| formula | case | theory | remark | Si 2p3/2 binding energy (referenced to the vacuum level of the adsorbate-free surface, calibrated to one measured line) [eV] | Si 2p3/2 chemical shift referenced to the substrate's own Si 2p3/2 line [eV] | final-state term of ΔE_B(Si 2p3/2) relative to the substrate peak [eV] |
|---|---|---|---|---|---|---|
| clean (100) surface of silicon with p(2×2) ordering of buckled dimers | Si atom (in H2ISi; bonded to 2 H and I, and to Si of the surface) of reacted SiH2I2 (split into H2ISi (on Si) and I (on Si)), at a coverage of 0.85/nm² | r²SCAN ΔSCF on r²SCAN+rVV10 geometries | its lab check passed, but had no case like this; other products may be lower; less sure, as electrons probably drifted into a level that the hole pulls down | 106.06 | 1.82 | 0.62 |